Computed values

Pd$_2$Sc$_7$Te$_2$ [#44] | PET-OMat-S (machine-learned potential) | shear modulus (VRH average): 32.53 GPa | Hill Young's modulus E$_H$: 85.11 GPa | VRH Poisson's ratio: 0.308 | aggregate compressional wave velocity V$_P$: 4.748 km s⁻¹ | transverse sound velocity v$_t$ of the polycrystalline aggregate: 2.500 km s⁻¹ | θ$_D$ from elastic constants: 293.9 K
Ba2SnBi2 [Immm] | HSE06 (remark: doubtful: it includes the strain energy of another functional's geometry) | ΔE$_f$: -0.81 eV/atom
CuOZn$_3$ [#221] | PET-OMat-S (machine-learned potential) | volume: 14.1 A^3/atom
NiAu4 [I4/mmm] | r2SCAN | ΔE$_f$: 0.05 eV/atom
CuZr2Sb3 [P-4m2] | HSE06 | B$_0$: 100 GPa
Ga$_4$Sb$_2$SeSn [#121] | SCAN+rVV10 (remark: doubtful: it includes the strain energy of another functional's geometry) | ΔE$_f$: -0.16 eV/atom
Co$_3$NiPd$_2$Sn$_2$ [#115] | AM05 | density of states N(E) averaged over approximately E$_F$ ± 0.2 eV: 1.383 states/eV per atom | spin polarisation near the Fermi level: -60.65 % | largest atomic spin magnetic moment: 1.359 μ_B
D022 InPd$_3$, uniaxially strained by +3% along [100], zero transverse strain | PET-OMat-S (machine-learned potential) | energy relative to the unstrained structure: 8.178 meV atom⁻¹ | stress along the uniaxial loading direction (positive for tension): 5.150 GPa